the reaction TiCl4(g) + SiH2Cl2(g) → Ti(SiHCl2)Cl3(g) + HCl(g) was studied in CCSD(T)//ωB97X-D3(BJ) (remark: not checked against measurements; its basis overbinds saddles with such heavy atoms, so the barrier is probably too low), where its enthalpy barrier at 298 K with respect to the free reactants on the singlet potential energy surface equals 199.2 kJ mol⁻¹. TaCl5 on fluorinated α-Al2O3(0001), bridging F density 15.3 × 10¹⁴ cm⁻² (coverage 0.73 per nm², intact) was studied in ωB97M-V//r2SCAN+rVV10 (remark: not checked against measurements), where its E_slab+ads − E_slab − E_ads,free equals -0.43 eV. Within PBE0-D3(BJ)//ωB97X-D3(BJ), the electron-capture-induced dissociation of vapor-phase Al(OH) into OH and Al⁻ (remark: not checked against measurements) is found to have a thermochemical reaction threshold ΔE(0 K) of 4.89 eV. Within r2SCAN+rVV10 with PBEsol's Born charges and ε∞, a (001)-oriented rock-salt MgO/CaO superlattice (3 and 1 cation planes in turn, stress-free, space group P4/mmm, pseudocubic axes a ≤ b, single domain at 0 K and fixed strain) (remark: not checked against measurements; r2SCAN+rVV10 misses the rise in permittivity seen in real (Be,Mg)O films) is found to have a k value normal to the layers between fields of ±1 MV/cm of 14.6, an out-of-plane polarisation induced by a field of 1 MV/cm of 1.21 μC cm⁻² and a stored energy density ∫E dP from 0 to 1 MV/cm normal to the layers of 0.60 J/cm³. Within PBEsol on r2SCAN geometries, one impact of a neutral 5 eV Ar atom on graphite(0001) (incident at 60° from the normal, on a line that passes 1.74 Å from C at the top and 1.03 Å from C at the top, slab at 0 K, at the moment of the greatest force on the projectile) (remark: not checked against measurements; one trajectory, not a mean) is found to have a P.E. w.r.t. the resting slab and a non-interacting projectile of 0.88 eV. Mo was studied in PBEsol, where its unit cell dimension a equals 3.130 angstrom. In experiments on it, a = 3.147 Å (bcc, 298 K). The reaction Si-H* + Hf(NEtMe)4 → Si-Hf(NEtMe)3* + HNEtMe (ligand exchange on a hydrogen-ended surface) on Si(111):H with one H bonded to each outermost Si (1.15 nm² cell) was studied in transition-state theory on HSE06-D3(BJ)//r2SCAN+rVV10 with a ωB97M-V cluster correction (remark: not checked against measurements; crowded by its periodic images; the products lie above the transition state), where its log10 of the rate constant in s⁻¹ from the adsorbed state at 100 °C equals 1.9, its log10 of the rate constant in s⁻¹ from the adsorbed state at 200 °C equals 4.2, its log10 of the rate constant in s⁻¹ from the adsorbed state at 300 °C equals 5.7 and its log10 of the rate constant in s⁻¹ from the adsorbed state at 400 °C equals 6.8. Within r2SCAN, the (F_C + P_C) complex in 4H-CSi (P6_3mc) (4H polytype, charge +2, on the C site with 4 Si at 1.89 Å, atom: Si with 2 C at 1.85 to 1.86 Å, 1 P at 2.22 Å and 1 Si at 2.58 Å, 2.2 Å from the defect) is found to have a QTAIM atomic charge of Si in the ground state of 1.86 e and a Si Bader charge variation ΔQ with respect to the perfect lattice of -0.87 e.